DFT-LDA gives Ca₂MgH₆ [P3̄m1] a hole mass (harmonic mean over directions) of 0.354 m_e.